Computed values

compound	case	method	remark	lower limit of the common logarithm of the Cu(111)-to-SiOCH uptake-rate ratio at 150 °C	lower limit of the common logarithm of the Cu(111)-to-SiOCH uptake-rate ratio at 250 °C	lower limit of the common logarithm of the Cu(111)-to-SiOCH uptake-rate ratio at 350 °C	upper limit of log10 of the uptake rate on Cu(111) over that on SiOCH at 150 °C	upper limit of log10 of the uptake rate on Cu(111) over that on SiOCH at 250 °C	upper limit of log10 of the uptake rate on Cu(111) over that on SiOCH at 350 °C
bare Cu(111) versus methylated amorphous SiO2 (a model of SiOCH), with 2.8 Si-CH3 and 1.4 OH per nm²	initial uptake of trichloro(cyclopentadienyl)hafnium with no inhibitor, precursor supplied at 10 Pa	transition-state theory on rev-vdW-DF2//r2SCAN+rVV10 (no better than guessing on published processes)	this method missed its lab check on sticking probabilities; first steps on ideal surfaces, not a film's selectivity; one patch of a glass that a learned potential made; the limits are for a further step that takes 1 s or no time; the slab may have a lower form; this approach missed its lab check on selectivity	-6.9	-7.8	-8.5	2.6	2.7	2.4